{"formula": "amorphous HfO2 surface with OH at an areal density of 6.7 nm⁻²", "case": "O atom (in C9H21O3Ti; bonded to C and Ti, and to Hf of the surface) of the adsorbed product of the step O-H* + Ti(OiPr)4 → O-Ti(OiPr)3* + iPrOH, coverage = 0.84/nm2", "xc": "r2SCAN ΔSCF on r2SCAN+rVV10 geometries", "remark": "its lab check passed, but had no case like this; one small patch, and a learned potential made the glass; the product may have lower forms", "core-level O 1s binding energy (from the vacuum level of the adsorbate-free surface, calibrated to one measured line) [eV]": 535.52, "core-level O 1s binding-energy shift (relative to the substrate's own line) [eV]": 1.18, "initial-state part of the O 1s shift (relative to the substrate's own line) [eV]": 0.67, "final-state (screening) part of the O 1s shift (relative to the substrate's own line) [eV]": 0.51}
{"formula": "(101) surface of α-cristobalite SiO2 with a single-silanol density of 4.9 nm⁻²", "case": "O atom (bonded to C and Zr; one of 4 alike) of intact adsorbed Zr(OiPr)4, coverage = 0.61/nm2", "xc": "PBEsol ΔSCF on r2SCAN+rVV10 geometries", "remark": "its lab check passed, but had no case like this; at best metastable, as a reacted form is lower", "core-level O 1s binding energy (from the vacuum level of the adsorbate-free surface, calibrated to one measured line) [eV]": 536.26, "core-level O 1s binding-energy shift (relative to the substrate's own line) [eV]": -1.69}